First-principles data

With GGA-PBEsol, we obtain for randomly placed Al atoms on Cu sites in tetragonal CuAl2 (space group #140) (6.2 defects per 100 lattice sites, i.e. 19% of the Cu sublattice) a typical distance from Cu to the nearest Cu of 2.45 Å, a typical distance from Cu to the nearest Al of 2.50 Å and a typical distance from Al to the nearest Al of 2.69 Å.